DFT results

CAM-B3LYP run on InGa2BAs4 in Pmm2, no. 25 finished: calculated band gap E_g = 3.47 eV
HSE06 hybrid DFT run on ScGa2AlN4 in Pmm2, no. 25, +3% uniaxial strain along [100] finished: calculated band gap E_g = 3.62 eV
r²SCAN+D3(BJ)-ATM run on CaSn2O5 in C2/c, no. 15 finished: average electron effective mass = 0.32 m_e
HSE06 hybrid DFT run on TaNbCo3Cu in R3m, no. 160 finished: V/N = 12.6 Å³/atom
HISS run on CdZn3Ge2O8 in R-3m, no. 166, on the lattice of CdZn3Sn2O8 finished: calculated band gap E_g = 3.35 eV
PBEsol+SOC run on TaNbTi in Imma, on the lattice of TaNbMn finished: DOS near E_F (about ±0.2 eV) = 1.212 states/eV per atom
MACE-MPA-0 (machine-learned potential) run on orthorhombic YInO3 finished: frequency of the lowest Γ-point optical mode (negative values denote imaginary frequencies) = 50.69 cm⁻¹
vdW-DF-cx run on Sr2AgAu4Sb3 in P-4m2 finished: DOS near E_F (about ±0.2 eV) = 0.321 states/eV per atom
r2SCAN meta-GGA run on ScSn3C3N in Pm, no. 6 finished: formation energy per atom = 0.17 eV/atom
PET-OMAD-S (machine-learned potential) run on Au4Pb4Bi3Sb in P-43m finished: K_0 = 65 GPa
DFT (PBEsol) run on Sn2Sb2Te4Se in Cm finished: V/N = 31.4 Å³/atom
HSE06 hybrid DFT run on Nb2FeNiSn2 in I-42d finished: calculated E_g^dir = 1.211 eV
GFN1-xTB (tight binding) run on Ga4NP2As in Cm, no. 8, +1.2% biaxial strain in the (001) plane finished: frequency of the lowest Γ-point optical mode (negative values denote imaginary frequencies) = 63.53 cm⁻¹
revTPSS run on Sc3HfN4 in Cmmm finished: V/N = 11.4 Å³/atom
HSE06+BSE run on KAgF2 in R-3m, no. 166 finished: ground-state direct-exciton binding energy = 2.561 eV, lowest bright exciton energy = 3.501 eV
DFT-LDA run on RbTlSe in R3m, no. 160 finished: θ_D from elastic constants = 124.0 K